r²SCAN+rVV10 predicts that the band of the O-H stretch of OH bonded to Hf and Si (one mode per cell) at the reacting site after the step Hf-O-H* + Zr(NMe2)4 → Hf-O-Zr(NMe2)3* + HNMe2 (earlier: HfCl4 binds at O-H and loses Cl as HCl, then H2O replaces the grafted group's Cl with OH, releasing HCl (three times)) on SiO2(101) (α-cristobalite, 4.9 single silanols/nm²) (computational cell 1.6 nm² in area) (remark: such values missed their lab check in r2SCAN+rVV10; the product may have lower forms) has a harmonic wavenumber of 3607 cm-1, an anharmonic wavenumber (Morse estimate) of 3409 cm-1 and a harmonic wavenumber with D in place of H of 2626 cm-1.